{"formula": "monoclinic Ag10AlCd", "sg": "C2/m", "xc": "LDA", "density of states within about 0.4 eV of the Fermi energy [states/eV per atom]": 0.285}
{"formula": "orthorhombic Zr3Co4Si4", "sg": "Immm", "xc": "PBEsol", "density of states within about 0.4 eV of the Fermi energy [states/eV per atom]": 0.699}
{"formula": "monoclinic NbZr5N5", "sg": "C2/m", "xc": "LDA", "density of states within about 0.4 eV of the Fermi energy [states/eV per atom]": 0.434}
{"formula": "triclinic C12H16Cl2AuN4O2", "sg": "P-1", "case": "at a pressure of 8 GPa", "xc": "rVV10", "remark": "doubtful: the average over energy may be far from the value at the Fermi level itself, and can even change the other way", "density of states within about 0.4 eV of the Fermi energy [states/eV per atom]": 0.072}
{"formula": "orthorhombic Ti6CrNi5", "sg": "Cmmm", "xc": "r2SCAN", "density of states within about 0.4 eV of the Fermi energy [states/eV per atom]": 1.155}
{"formula": "tetragonal Sr4In3AuN4", "sg": "I4mm", "case": "under biaxial strain of +1.5% in the (001) plane, other dimensions fixed", "xc": "PBEsol", "density of states within about 0.4 eV of the Fermi energy [states/eV per atom]": 0.393, "E_strain [meV/atom]": 3.816, "mean biaxial stress (tension positive) [GPa]": 2.138}
{"formula": "orthorhombic TiCoRhSi", "sg": "Cmmm", "case": "at a pressure of 10 GPa", "xc": "r2SCAN", "density of states within about 0.4 eV of the Fermi energy [states/eV per atom]": 0.584}
{"formula": "La4In5Te13", "sg": "Pbam", "xc": "M06-SX", "density of states within about 0.4 eV of the Fermi energy [states/eV per atom]": 0.127}